Calculated properties

Li9Sb2As (Immm)
functional: WC
remark: doubtful: it includes the strain energy of another functional's geometry
mixing energy relative to Li3Sb and Li3As in the Fm-3m structure: 7.534 meV per atom